Formula & Space group & Case & expt. & Theory & Remark & Result \\
\hline
corundum (Al2O3) & - & silicon replacing aluminum next to magnesium replacing aluminum & - & DFT-HSE06 & some electrons of Mg_Al–Si_Al(-4) may be the host's own; some electrons of Si_Al(-3) may be the host's own & pair binding energy (Fermi energy at the conduction band edge, positive means attraction) -0.60 eV \\
Ni0.5Mn0.5MoO4 & P2/c & substitutionally disordered alloy & - & r2SCAN+U & - & mean magnitude of m_s(Mn) inside atomic spheres 4.06 μ_B; mean magnitude of m_s(Ni) inside atomic spheres 1.70 μ_B \\
MgZn2As2O8 & P21/c & self-localized electron & - & DFT-r2SCAN & - & energy gain of the trapped state over the delocalized state 0.05 eV; level depth from the CBM (E_CBM − E) 2.26 eV; structural distortion energy ΔE_dist 2.21 eV \\
Ba0.108Ca0.892O & Fm-3m & substitutionally disordered alloy & - & DFT-r2SCAN & - & average barium–oxygen nearest-neighbour (NN) separation 2.60 Å; average calcium–oxygen nearest-neighbour (NN) separation 2.43 Å \\
Pt3Mg2O8 & C2/m & fluorine replacing oxygen, Wyckoff site 4i, x = 0.4, y = 0, z = 0.63 & - & r2SCAN with HSE06 band edges & further charges may be stable & zero-phonon line energy E_ZPL for capture of an electron by the defect with charge +1 1.57 eV; Franck–Condon shift for electron capture at charge +1 0.78 eV; avg. phonon energy (e⁻ capture at q = +1) 44 meV; Huang–Rhys factor S (lower bound, electron capture, q = +1) 17.8; classical barrier height E_b for radiationless electron capture at defect charge +1 0.20 eV; free-to-bound emission peak (radiative electron capture, initial q = +1) 0.78 eV \\
AgCuHgSiS4 & I-4 & - & - & r2SCAN with HSE06 band edges & only lower bounds & n-type doping limit (E_CBM − E_F) 0.49 eV \\
CuLa3SiS7 & P63 & lanthanum vacancy defect & - & r2SCAN with HSE06 band edges & further charges may be stable & (2-/3-) level relative to the valence band maximum 1.41 eV; (2-/3-) level's depth below the conduction band minimum 1.26 eV \\
cubic HfP2O7 & Pa-3 & (100)-oriented surface, top layer O, then P & - & DFT-r2SCAN & - & outward relaxation of surface O atoms relative to the slab center -0.24 Å \\
ZnSr2O3 & Pnma & (001)-oriented surface, top layer Zn, then O, from the bulk band edges & - & DFT-r2SCAN & - & valence band maximum below the vacuum level 5.13 eV \\
Al3NiZr2 & R-3m & (0001)-oriented surface, top layer 3 Al, then Zr & - & DFT-r2SCAN & - & E_vac − E_F 4.59 eV \\
LiHSO4 & P21/c & (010)-oriented surface, top layer Li (out of LiO), then O (out of LiO) and O & - & r2SCAN+rVV10 & - & energy of occupied surface states above the valence band maximum 0.16 eV; mean of the two principal surface stresses (tension positive) 0.1 N/m \\
double perovskite ScCa2SbO6 & - & antisite scandium on the antimony sublattice & - & r2SCAN with HSE06 band edges & further charges may be stable & number of unpaired electrons in the -1 charge state 1; number of unpaired electrons in the -2 charge state 0.00 \\
Ni3B & Pnma & neutral boron vacancy defect, under boron-rich conditions & - & DFT-r2SCAN & - & energy of formation 1.93 eV \\
Ta0.5Nb1.5GaC & P63/mmc & substitutionally disordered alloy & - & DFT-r2SCAN & - & atomic volume 14.4 Å³ per atom \\
Pb3AgZr5 & P63/mcm & neutral silver vacancy defect, under silver-rich conditions & - & DFT-r2SCAN & - & energy of formation 0.45 eV \\
half-Heusler TiPtSn & F-43m & (100) surface, ending in Pt over TiSn & - & DFT-r2SCAN & - & E_vac − E_F 4.37 eV \\
C14H10Li2O6 & P21/c & (10-2)-oriented surface, top layer H, then H and 2 C, from the bulk band edges & - & r2SCAN+rVV10 & - & electron affinity 3.98 eV \\
Sr3SbBO3 & P63/mmc & Be on B's site & - & r2SCAN with HSE06 band edges & further charges may be stable & spectral width of the emission at room temperature (e⁻ capture, initial q = 0) 0.35 eV \\
BaSeS & Cmcm & - & - & r2SCAN+rVV10 & - & ΔH_f -1.62 eV per atom \\
TaNbSe3 & P21/m & substitutionally disordered alloy & - & DFT-r2SCAN & - & atomic volume 20.6 Å³ per atom \\
MgLi2Si & P-43m & lithium vacancy defect, 1a site, fractional coordinates 0, 0, 0, growth limit where the defect forms most readily & - & r2SCAN with HSE06 band edges & Its formation energy is below zero at every Fermi level, so either the crystal takes up this defect in bulk, or a competing phase that would limit it isn't listed & defect formation energy with E_F halfway between the VBM and CBM -0.62 eV \\
ordered Hg0.75Cd0.25S & Pmn21 & cadmium vacancy defect & - & DFT-HSE06 & - & (4+/2+) level relative to the valence band maximum 0.53 eV; (4+/2+) level's depth below the conduction band minimum 0.36 eV; (2+/0) level relative to the valence band maximum 0.56 eV; (2+/0) level's depth below the conduction band minimum 0.33 eV; (0/2-) level relative to the valence band maximum 0.79 eV; (0/2-) level's depth below the conduction band minimum 0.10 eV \\
rhombohedral Cr2Se3 & R-3 & - & Cr2Se3 (γ): formation enthalpy -246.7 kJ/mol, or -0.5114 eV/atom (298.15 K, from Gibbs energy at 453 K and calorimetric entropies, electrochemical cell) & DFT-r2SCAN & - & ΔH_f -0.83 eV per atom \\
Ca5SrO6 & C2/m & hydrogen interstitial defect & - & r2SCAN with HSE06 band edges & - & (+/-) level relative to the valence band maximum 3.52 eV; (+/-) level's depth below the conduction band minimum 1.67 eV \\